Simulation summary

When Ni2O5Sr3 [#71] is calculated with the Bethe-Salpeter equation for an X-ray absorption spectrum (on r²SCAN's bands) (remark: at one of O's 3 sites), the BSE absorption cross-section at the first O K-edge peak is 0.99 Mb.
We ran the Bethe-Salpeter equation for an X-ray absorption spectrum (on r²SCAN's bands) on Cu2Nd4O7 [#12] (element: O, site: O3) (remark: at one of O's 4 sites) and found that its BSE absorption cross-section at the first O K-edge peak is 1.48 Mb.
When ClDyO3Sn [#12] is calculated with the Bethe-Salpeter equation for an X-ray absorption spectrum (on r²SCAN's bands) (remark: at one of O's 3 sites), the BSE absorption cross-section at the first O K-edge peak is 2.17 Mb.
When HfMgO3 [#161] is calculated with the Bethe-Salpeter equation for an X-ray absorption spectrum (on r²SCAN's bands), the BSE absorption cross-section at the first O K-edge peak is 1.75 Mb.
We ran the Bethe-Salpeter equation for an X-ray absorption spectrum (on r²SCAN's bands) on SrO3 [P-421m] (remark: at one of O's 2 sites) and found that its BSE absorption cross-section at the first O K-edge peak is 5.45 Mb.
When O6RhScSr3 [#167] is calculated with the Bethe-Salpeter equation for an X-ray absorption spectrum (on r²SCAN's bands), the BSE absorption cross-section at the first O K-edge peak is 1.75 Mb.
When Bi2IO4Y [#123] is calculated with the Bethe-Salpeter equation for an X-ray absorption spectrum (on r²SCAN's bands), the BSE absorption cross-section at the first O K-edge peak is 2.21 Mb.
When BrO4Pr3 [#63] is calculated with the Bethe-Salpeter equation for an X-ray absorption spectrum (on r²SCAN's bands) (remark: at one of O's 3 sites), the BSE absorption cross-section at the first O K-edge peak is 2.51 Mb.